Simulation summary

r2SCAN+rVV10 gives the reaction Si-O + HF → Si-F + H-O of one molecule with one Si-O bond in amorphous Zn2SiO4 (at one 1.65 Å bond picked as typical, with the attacked Si bonded to 4 O, and the leaving O to 1 Si and 2 Zn at angles of 117° and 134° to the bond, in the product) (remark: a learned potential made the glass; other bonds change too) a r(Si_attacked–O_leaving) of 3.29 angstrom, a distance from the molecule-derived F to the attacked Si site of 1.65 angstrom, a separation of the migrating hydrogen from the molecule-derived fluorine of 1.98 angstrom and a distance d(O–H) between the leaving and transferred atoms of 0.97 angstrom. r2SCAN+rVV10 predicts that the reaction Si-O + H2O → Si-OH + H-O of one molecule with one Si-O bond in non-crystalline Na₂Si₂O₅ (at one 1.63 Å bond picked as typical, with the attacked Si bonded to 4 O, and the leaving O to 2 Si and 1 Na at angles of 117° and 122° to the bond, with the molecule beside it, before it reacts) (remark: a learned potential made the glass; other bonds change too) has a r(Si_attacked–O_leaving) of 1.63 angstrom, a distance from the molecule-derived O to the attacked Si site of 3.76 angstrom, a separation of the migrating hydrogen from the molecule-derived oxygen of 0.98 angstrom and a distance d(O–H) between the leaving and transferred atoms of 4.22 angstrom. r2SCAN+rVV10 gives the reaction Si-O + H2O → Si-OH + H-O of one molecule with one Si-O bond in amorphous SiOC (9 at.% C, no H, modeled as Si₄₂C₁₀O₆₄) (single site picked for low TS energy, d(Si–O) = 1.67 Å, attacked Si coordination 4 O, leaving O coordination 2 Si, ∠Si–O–Si = 133°, results for the product) (remark: the glass is a bond-switching model) a r(Si_attacked–O_leaving) of 3.22 angstrom, a distance from the molecule-derived O to the attacked Si site of 1.60 angstrom, a separation of the migrating hydrogen from the molecule-derived oxygen of 3.40 angstrom and a distance d(O–H) between the leaving and transferred atoms of 0.97 angstrom. r2SCAN+rVV10 predicts that the reaction Si-O + NH3 → Si-NH2 + H-O of one molecule with one Si-O bond in porous organosilica glass (SiCOH) with Me/Si = 2/3 (simulation cell: Si₂₇C₁₈O₄₅H₅₄) (at one 1.62 Å bond picked as typical, with the attacked Si bonded to 3 O and 1 C, and the leaving O to 2 Si at an angle of 152° to the bond, in the product) (remark: the glass is a bond-switching model) has a r(Si_attacked–O_leaving) of 3.40 angstrom, a distance from the molecule-derived N to the attacked Si site of 1.73 angstrom, a separation of the migrating hydrogen from the molecule-derived nitrogen of 1.80 angstrom and a distance d(O–H) between the leaving and transferred atoms of 0.99 angstrom. r2SCAN+rVV10 predicts that the reaction Si-O + H2O → Si-OH + H-O of one molecule with one Si-O bond in BSG dielectric containing four boron atoms per 15 silicon atoms (represented by Si₃₀B₈O₇₂) (product of attack on a representative 1.62 Å Si–O bond, attacked Si initially coordinated by 4 O, leaving O by 2 Si at 136° to that bond) (remark: the glass is a bond-switching model) has a r(Si_attacked–O_leaving) of 2.61 angstrom, a distance from the molecule-derived O to the attacked Si site of 1.63 angstrom, a separation of the migrating hydrogen from the molecule-derived oxygen of 3.41 angstrom and a distance d(O–H) between the leaving and transferred atoms of 0.96 angstrom. r2SCAN+rVV10 gives the reaction Si-O + HF → Si-F + H-O of one molecule with one Si-O bond in Si₃₂P₄O₇₄ supercell representing PSG with Si/P = 8 (pre-reaction complex at a representative 1.61 Å Si–O bond, attacked Si coordinated by 4 O, leaving O by 2 Si at 162° to that bond) (remark: the glass is a bond-switching model) a r(Si_attacked–O_leaving) of 1.61 angstrom, a distance from the molecule-derived F to the attacked Si site of 3.36 angstrom, a separation of the migrating hydrogen from the molecule-derived fluorine of 0.97 angstrom and a distance d(O–H) between the leaving and transferred atoms of 3.81 angstrom. r2SCAN+rVV10 gives the reaction Si-O + H2O → Si-OH + H-O of one molecule with one Si-O bond in amorphous fluorinated silicon oxide (SiOF) with 7 at.% fluorine (simulation cell Si₃₆F₈O₆₈) (product of attack on a representative 1.62 Å Si–O bond, attacked Si initially coordinated by 4 O, leaving O by 2 Si at 135° to that bond) (remark: the glass is a bond-switching model) a r(Si_attacked–O_leaving) of 3.00 angstrom, a distance from the molecule-derived O to the attacked Si site of 1.61 angstrom, a separation of the migrating hydrogen from the molecule-derived oxygen of 2.76 angstrom and a distance d(O–H) between the leaving and transferred atoms of 0.97 angstrom. r2SCAN+rVV10 predicts that the reaction Si-O + HF → Si-F + H-O of one molecule with one Si-O bond in amorphous SiOₓ with x = 1.5 (modelled as Si44O66) (at one 1.64 Å bond picked as typical, with the attacked Si bonded to 4 O, and the leaving O to 2 Si at an angle of 124° to the bond, in the product) (remark: the glass is a bond-switching model) has a r(Si_attacked–O_leaving) of 3.99 angstrom, a distance from the molecule-derived F to the attacked Si site of 1.61 angstrom, a separation of the migrating hydrogen from the molecule-derived fluorine of 2.03 angstrom and a distance d(O–H) between the leaving and transferred atoms of 0.96 angstrom. r2SCAN+rVV10 predicts that the reaction Si-O + HF → Si-F + H-O of one molecule with one Si-O bond in BPSG (Si₂₈B₆P₄O₇₅ model, Si:B:P = 14:3:2) (product of attack on a representative 1.61 Å Si–O bond, attacked Si initially coordinated by 4 O, leaving O by 2 Si at 137° to that bond) (remark: the glass is a bond-switching model) has a r(Si_attacked–O_leaving) of 3.33 angstrom, a distance from the molecule-derived F to the attacked Si site of 1.58 angstrom, a separation of the migrating hydrogen from the molecule-derived fluorine of 3.50 angstrom and a distance d(O–H) between the leaving and transferred atoms of 0.97 angstrom. r2SCAN+rVV10 predicts that the reaction Si-O + HF → Si-F + H-O of one molecule with one Si-O bond in SiO₂ glass of ordinary density modelled by the bond-switching method (single site picked for low TS energy, d(Si–O) = 1.64 Å, attacked Si coordination 4 O, leaving O coordination 2 Si, ∠Si–O–Si = 129°, results for the product) (remark: the glass is a bond-switching model) has a r(Si_attacked–O_leaving) of 3.44 angstrom, a distance from the molecule-derived F to the attacked Si site of 1.60 angstrom, a separation of the migrating hydrogen from the molecule-derived fluorine of 1.96 angstrom and a distance d(O–H) between the leaving and transferred atoms of 0.96 angstrom. r2SCAN+rVV10 gives the reaction Si-O + NH3 → Si-NH2 + H-O of one molecule with one Si-O bond in Si₄₀O₇₀ model of amorphous SiOₓ with x = 1.75 (one site picked for a low TS, d(Si–O) = 1.63 Å, CN(attacked Si) = 4 O, CN(leaving O) = 2 Si, θ(Si–O–Si) = 140°, pre-reactive complex) (remark: the glass is a bond-switching model) a r(Si_attacked–O_leaving) of 1.71 angstrom, a distance from the molecule-derived N to the attacked Si site of 1.95 angstrom, a separation of the migrating hydrogen from the molecule-derived nitrogen of 1.02 angstrom and a distance d(O–H) between the leaving and transferred atoms of 2.36 angstrom. r2SCAN+rVV10 gives the reaction Si-O + NH3 → Si-NH2 + H-O of one molecule with one Si-O bond in amorphous Si₃₆O₇₅H₆ cell representing SiO₂ with one OH per six silicon atoms (at one 1.62 Å bond picked for a low product, with the attacked Si bonded to 4 O, and the leaving O to 2 Si at an angle of 152° to the bond, in the product) (remark: the glass is a bond-switching model) a r(Si_attacked–O_leaving) of 3.78 angstrom, a distance from the molecule-derived N to the attacked Si site of 1.72 angstrom, a separation of the migrating hydrogen from the molecule-derived nitrogen of 1.59 angstrom and a distance d(O–H) between the leaving and transferred atoms of 1.02 angstrom.